PBEsol + transition-state theory with r2SCAN vibrations run on Al3Ta in I4/mmm, 0.2 at.% excess Al, D022 structure (remark: the same calculation in r2SCAN missed its lab check on diffusion in compounds; a lower path may exist) finished: activation energy for net-transport (non-tracer) diffusion of Ta along the c axis at 300 °C = 5.35 eV, base-10 logarithm of the net-transport diffusion coefficient of tantalum along [001], as distinct from its tracer value, in cm²/s at 100 °C = -72.4, base-10 logarithm of the net-transport diffusion coefficient of tantalum along [001], as distinct from its tracer value, in cm²/s at 300 °C = -47.1, base-10 logarithm of the net-transport diffusion coefficient of tantalum along [001], as distinct from its tracer value, in cm²/s at 400 °C = -40.1